{"formula": "the reaction CH2NH2* → CH2* + NH2* on Al-terminated D023-ZrAl3(110)", "xc": "rev-vdW-DF2", "C-N distance in the transition state (breaking bond) [Å]": 2.50, "magnitude of the transition state's imaginary frequency (rigid slab) [cm-1]": 296, "net Bader charge on the adsorbate in the transition state [e]": -1.38, "zero-point correction to the forward barrier [eV]": -0.19}